First-principles data

vanadium monosulfide (VS) [P63/mmc], (10-10) surface by DFT (r2SCAN) -> VBM depth below vacuum 4.92 eV
Zn4P2S [P42/nmc], (103) surface by r2SCAN+rVV10 -> VBM depth below vacuum 4.39 eV